First-principles data

## CaCdPH [P63mc]
r²SCAN results
unit-cell parameter a: 4.238 Å
unit-cell parameter c: 9.783 Å

## Al4CuNi5 (110) surface [P4/mmm, no. 123], 6.1 Å film
HSE results
DOS within ~0.2 eV of E_F: 0.435 states/eV per atom

## In2AuPd (110) surface [Fm-3m, no. 225], 4.7 Å film
HSE results
remark: doubtful: it includes the strain energy of another functional's geometry
surface energy: 0.6 J m⁻²

## Ni2AgAl3 [P3m1], neutral Ni-on-Ag antisite, 24-atom cell
optB86b-vdW results
DOS within ~0.4 eV of E_F: 0.522 states/eV per atom

## PbThI6 [P-31c, no. 163], Te replacing I (Te_I), 1 in 24
HSE results
unit-cell parameter a: 7.842 Å
unit-cell parameter c: 14.14 Å
average distance from the dopant site to its 2 nearest neighbors: 3.134 Å
per-atom volume change ΔV/V_0: 0.115 %

## PbHfCa2O6 [P21/c, no. 14], N replacing O (N_O) (site 1 of 3), 1 in 24
r²SCAN results
unit-cell parameter a: 5.623 Å
unit-cell parameter b: 5.836 Å
unit-cell parameter c: 9.804 Å
average distance from the dopant site to its 3 nearest neighbors: 2.247 Å
per-atom volume change ΔV/V_0: 0.563 %

## AlZn (110) surface [P4/mmm, no. 123], 9.9 Å film
rev-vdW-DF2 results
theoretical bandgap: 0.0 eV

## AlAg2Mn2S6 (110) surface [C2/m, no. 12], 9.7 Å film
HSE results
valence band maximum below the vacuum level: 6.1 eV

## AlHf4C2Te (11-20) surface [P-6m2, no. 187], 5.0 Å film
optB88-vdW results
DOS within ~0.2 eV of E_F: 0.694 states/eV per atom

## FeTi2Si2 [P4/mbm], (100) surface, 12.0 Å film
rev-vdW-DF2 results
remark: doubtful
work function Φ: 4.3 eV

## Mo15Ta [Pm-3m, no. 221], Nb replacing Mo (Nb_Mo) (site 2 of 4), 1 in 30
HSE results
energy of substitution: -0.5 eV

## GaNi2O4 [I41/amd, no. 141], Fe replacing Ga (Fe_Ga), 1 in 4
r²SCAN results
unit-cell parameter a: 5.803 Å
unit-cell parameter c: 8.192 Å
average distance from the dopant site to its 4 nearest neighbors: 1.884 Å
per-atom volume change ΔV/V_0: 0.409 %

## Mg2MnCl6, O substituting for Cl (next to 1 Mg and 2 Mn) in a sheet, 1 in 18
GGA-PBEsol results
EA: 5.5 eV

## cubic Laves phase Cr2Nb
r²SCAN+rVV10 results
DOS within ~0.4 eV of E_F: 1.033 states/eV per atom

## In4AgAu [P4/mmm, no. 123], neutral Au vacancy (V_Au), 24-atom cell
r²SCAN results
DOS within ~0.4 eV of E_F: 0.362 states/eV per atom

## Mg2B [P-3m1], Al substituting for B, 1 in 18
r²SCAN results
unit-cell parameter a: 3.193 Å
unit-cell parameter c: 11.08 Å
average distance from the dopant site to its 3 nearest neighbors: 2.038 Å
per-atom volume change ΔV/V_0: 3.129 %